According to PBEsol, Ba2Sr4Se3Te3 (space group C2/m, #12) has an ε(0) of 13.
According to PBEsol, RbAg2RhF6 (space group R-3, #148) ((11-20) in-plane biaxial strain of -0.8%) has an ε(0) of 7.
According to r²SCAN, BaYF5 (space group P4/mmm, #123) ((001) in-plane biaxial strain of -1.5%) has an ε(0) of 11.
At the r2SCAN+D3(BJ) level, ordered Ta0.5Nb0.5SbO5 (space group Amm2, #38) shows an ε(0) of 11.